Computed values

| Formula | Symmetry | System | Method | Result |
|---|---|---|---|---|
| MgH<sub>4</sub>O<sub>2</sub>I<sub>2</sub> | No. 12 | Se<sub>I</sub>, sublattice concentration 1/6 | r²SCAN+D3(BJ) | net spin magnetisation per cell 1 Bohr magnetons; max. atomic spin moment m<sub>s</sub> 0.656 Bohr magnetons |
| orthorhombic YFeO3 | Pnma | - | MS-B86bl | net magnetization 0.56 μ_B/atom |